At the r2SCAN+rVV10 with HSE06 band edges level, C2/m As2Te3(100) on Fd-3m Ge(100) shows a band offset VBM(As$_2$Te$_3$) − VBM(Ge) of -0.50 eV and a band offset CBM(As$_2$Te$_3$) − CBM(Ge) of -0.51 eV.

According to r2SCAN+rVV10 with HSE06 band edges, MoSe$_2$(0001) on top of As$_2$Se$_3$(010) has a band offset VBM(MoSe$_2$) − VBM(As$_2$Se$_3$) of 0.27 eV and a band offset CBM(MoSe$_2$) − CBM(As$_2$Se$_3$) of -0.29 eV.

At the r2SCAN+rVV10 level, R3m GeTe(11-20) on P3121 Te(10-10) shows a work of separation per unit area of 0.45 J m-2, a shortest film–substrate distance of 3.02 angstrom and a dipole potential step across the interface of 0.48 eV.

According to r2SCAN+rVV10 with HSE06 band edges, the hexagonal La(0001)/HgI$_2$(001) interface (remark: this method failed a lab check: a barrier's change between two metals on one substrate) has a barrier height Φ$_{Bn}$ of 0.06 eV and a barrier height Φ$_{Bp}$ of 1.71 eV.

According to r2SCAN+rVV10, I4/mcm Ta5Si3(110) on R-3m Ba2NF(0001) has a shortest film–substrate distance of 2.03 angstrom and a dipole potential step across the interface of 1.60 eV.

According to r2SCAN meta-GGA, a ZrRu$_2$/AlN(0001) stack has an interface energy per unit area of 1.43 J m-2.

According to r2SCAN+rVV10, an YB$_{12}$(110)/GaF$_3$(01$\bar{1}$2) junction (remark: this method failed a lab check: work of separation) has a work of separation per unit area of 1.30 J m-2.

According to r2SCAN+rVV10 with HSE06 band edges, InSb(110) on top of HfSiO$_4$(101) has a band offset VBM(InSb) − VBM(HfSiO$_4$) of 3.23 eV and a band offset CBM(InSb) − CBM(HfSiO$_4$) of -3.97 eV.

According to r2SCAN meta-GGA, interfacial Si occupying Al or In lattice sites in the In$_{0.5}$Al$_{0.5}$As/InP(001) heterostructure (sheet concentration of 0.72×10¹⁴ atoms/cm²) has an interface segregation energy with respect to a bulk-like site in InP of -0.04 eV and an interface segregation energy with respect to a bulk-like site in In$_{0.5}$Al$_{0.5}$As of -0.26 eV.

According to r2SCAN meta-GGA, a-SiO$_2$/largely crystalline HfO$_2$ with a mixed GaO_x–VO_x layer (50% Ga, 50% V) (remark: a learned potential made the glass) has a ΔV$_{th}$ of -0.063 V, a thickness increase of 2.847 angstrom and an energy difference ΔE per cation relative to the parent oxide crystal of 0.064 eV.

At the r2SCAN+rVV10 level, a CuPd(110)/corundum-structured In$_2$O$_3$(0001) stack shows an interface spacing of 1.85 angstrom.

At the r2SCAN+rVV10 with HSE06 band edges level, Pm-3m RbHgF3(110) on Pnma MoO3(100) shows a band offset VBM(RbHgF$_3$) − VBM(MoO$_3$) of 2.20 eV and a band offset CBM(RbHgF$_3$) − CBM(MoO$_3$) of 1.22 eV.

According to r2SCAN with HSE06 band edges, a LaB$_6$/Si(110) stack (remark: this method failed its lab check) has a barrier height Φ$_{Bn}$ of 0.16 eV and a barrier height Φ$_{Bp}$ of 0.96 eV.

According to r2SCAN+rVV10 with HSE06 band edges, the ErAs(100)/t-HfO$_2$(001) interface (remark: this method failed a lab check: a barrier's change between two metals on one substrate; 4f levels left out) has a barrier height Φ$_{Bn}$ of 1.27 eV and a barrier height Φ$_{Bp}$ of 5.04 eV.

According to r2SCAN+rVV10 with HSE06 band edges, Gd$_2$Sn$_2$O$_7$(110) on top of Si(110) (remark: 4f levels left out) has a band offset VBM(Gd$_2$Sn$_2$O$_7$) − VBM(Si) of -2.35 eV and a band offset CBM(Gd$_2$Sn$_2$O$_7$) − CBM(Si) of 1.09 eV.

According to r2SCAN meta-GGA, PtTe2 on Ge(001) has an interface energy per unit area of 0.72 J m-2.